DFT results

We ran DFT-r2SCAN on PdNi$_{3}$Si$_{4}$ in Amm2, no. 38 (-2% biaxial strain in the (100) plane) and found that its D(E) averaged from about 0.2 eV below to about 0.2 eV above E$_{F}$ is 0.250 states/eV per atom, its energy relative to the unstrained structure is 7.870 meV atom⁻¹ and its average in-plane stress (tensile positive) is -5.103 GPa.